DFT results

formula  space group  case  theory  remark  result
(100) AuAsTe surface  C2/m  5.9 Å thin film  r²SCAN+rVV10  doubtful: it includes the strain energy of another functional's geometry  surface energy per unit area 0.39 J/m²
La<sub>5</sub>Sb<sub>3</sub>Br  P6<sub>3</sub>/mcm  neutral Br<sub>Sb</sub>, 36 atoms/cell  BEEF-vdW  -  average DOS within approximately ±0.4 eV of the Fermi level 0.898 states/eV per atom
Sn<sub>3</sub>CuAu<sub>2</sub>  P312  neutral Sn<sub>i</sub>, 36-atom simulation cell, with respect to the elemental phases  DFT (r2SCAN)  -  energy of formation 1.26 eV
(010) Pt<sub>5</sub>Co surface  Cmmm  5.8 Å thin film  DFT (PBEsol)  -  magnetic moment 0.58 Bohr magnetons per atom
(100) SnCu<sub>2</sub>Sc<sub>2</sub> surface  P4/mbm  10.6 Å thin film  hybrid DFT (HSE06)  -  work function 3.46 eV
laitakarite (Bi<sub>4</sub>Se<sub>3</sub>)  -  Be<sub>Bi</sub> (3-fold site), site fraction 1/16  PET-OMat-S+D3(BJ) (machine-learned potential)  -  substitutional energy 2.08 eV
(100) Ir<sub>2</sub>BaAs<sub>2</sub> surface  I4/mmm  6.1 Å thin film  hybrid DFT (HSE06)  doubtful: it includes the strain energy of another functional's geometry  surface energy per unit area 1.06 J/m²
(11-20) SnTaSe<sub>2</sub> surface  P6<sub>3</sub>/mmc  8.5 Å thin film  r²SCAN+SOC  -  work function 4.33 eV
Nb2Mo3  R-3m  neutral Mo vacancy (next to 2 Mo and 6 Nb), 35-atom cell  DFT (PBEsol)  -  average DOS within approximately ±0.4 eV of the Fermi level 0.664 states/eV per atom
Ni<sub>2</sub>MoSi<sub>3</sub>  Pmc2<sub>1</sub>  substitutional vanadium on the Mo site, site fraction 1/4  DFT (r2SCAN)  -  average DOS within approximately ±0.4 eV of the Fermi level 0.269 states/eV per atom
Co<sub>5</sub>Rh<sub>3</sub>Ru<sub>2</sub>  P3m1  -  PET-OMat-S (machine-learned potential)  -  Hill-averaged shear modulus G<sub>H</sub> 111.2 GPa; E<sub>Hill</sub> 281.1 GPa; elastic constant C<sub>11</sub> 367.7 GPa; elastic constant C<sub>12</sub> 122.7 GPa; elastic constant C<sub>13</sub> 108.9 GPa; elastic constant C<sub>33</sub> 374.7 GPa
CuZn3Ga  Cmcm  (100) surface, 6.4 Å film  DFT (r2SCAN)  doubtful  average DOS within approximately ±0.2 eV of the Fermi level 0.367 states/eV per atom
WSTe  Pm  sheet, 2 layers  HSE06+D3  -  electron affinity χ 3.59 eV
(001) Ag<sub>2</sub>K<sub>2</sub>GeS<sub>4</sub> surface  Fddd  20.7 Å thin film  HSE12s  -  valence band maximum below the vacuum level 5.59 eV
Ga<sub>2</sub>TiZr<sub>2</sub>  C2/m  Mo<sub>Ti</sub>, site fraction 1/7  N12  -  average DOS within approximately ±0.4 eV of the Fermi level 0.968 states/eV per atom
Hf3WO8  P2  neutral O vacancy (site 1 of 4), 24-atom cell  DFT (r2SCAN)  -  average DOS within approximately ±0.4 eV of the Fermi level 0.316 states/eV per atom
MoW<sub>2</sub>S<sub>4</sub>Te<sub>2</sub>  Cm  two-dimensional (2D) nanosheet, 1 monolayer  HSE06+D3  -  calculated E<sub>g</sub>^dir 2.089 eV
CrAsSe  P2<sub>1</sub>3  neutral H<sub>i</sub>, 24 atoms/cell  N12-SX  -  calculated widest DOS gap near the Fermi level E<sub>F</sub> 1.775 eV; calculated E<sub>LUMO</sub> − E<sub>HOMO</sub> 1.775 eV; total spin moment m<sub>s</sub> of the cell 23 Bohr magnetons; largest local spin magnetic moment μ<sub>spin</sub> 2.904 Bohr magnetons
Zr<sub>5</sub>Hf<sub>2</sub>C<sub>7</sub>  R-3m  neutral V<sub>Hf</sub>, 42 atoms/cell  DFT (LDA)  -  average DOS within approximately ±0.4 eV of the Fermi level 0.274 states/eV per atom
TaSi<sub>7</sub>C<sub>8</sub>  Cm  neutral Si<sub>C</sub> (site 2 of 8), 32-atom simulation cell, with respect to the elemental phases  hybrid DFT (HSE06)  doubtful: it includes the strain energy of another functional's geometry  energy of formation 3.97 eV
(10-10) Pd<sub>3</sub>PtTe<sub>8</sub> surface  P-3m1  7.0 Å thin film  DFT (PBEsol)  -  work function 4.78 eV
TeS  P2<sub>1</sub>2<sub>1</sub>2<sub>1</sub>  neutral S<sub>Te</sub> (site 2 of 2), S-rich environment, 32 atoms per supercell  rVV10  -  energy of formation -0.13 eV
(001) Rh<sub>4</sub>Ir<sub>5</sub> surface  Immm  22.8 Å thin film  MACE-MPA-0 (machine-learned potential)  -  surface energy per unit area 2.81 J/m²
V2O5  Cc  neutral O vacancy (site 3 of 5), 28-atom cell  PBEsol+DMFT  -  maximum dynamically screened moment of a d shell in the paramagnetic state 0.898 Bohr magnetons; maximum equal-time d-shell moment 1.645 Bohr magnetons
(100) Mo<sub>10</sub>Ta surface  C2/m  11.2 Å thin film  hybrid DFT (HSE06)  -  work function 3.64 eV
Sn5S8Se2  P-3m1  Br substituting for S (site 3 of 4), 1 in 24  HSE06+D3(BJ)  -  calculated E<sub>LUMO</sub> − E<sub>HOMO</sub> 0.000 eV
InGaSbBi  I2<sub>1</sub>2<sub>1</sub>2<sub>1</sub>  -  DFT (r2SCAN)  -  average volume per atom 33.6 Å³ per atom
TiCaBaSe<sub>4</sub>  P2<sub>1</sub>/m  -  PET-OMat-S+D3(BJ) (machine-learned potential)  -  average volume per atom 28.2 Å³ per atom
Al<sub>4</sub>Fe<sub>3</sub>  C2/m  -  hybrid DFT (HSE06)  -  calculated band gap 0.00 eV
(100) Ru<sub>2</sub>V<sub>5</sub> surface  C2/m  9.3 Å thin film  HISS  -  average DOS within approximately ±0.2 eV of the Fermi level 0.532 states/eV per atom
(010) CaSr<sub>5</sub>O<sub>6</sub> surface  C2/m  10.8 Å thin film  DFT (LDA)  -  calculated E<sub>g</sub>^dir 1.944 eV
(101) Co<sub>2</sub>CsP<sub>2</sub> surface  I4/mmm  14.1 Å thin film  DFT (r2SCAN)  -  surface energy per unit area 0.90 J/m²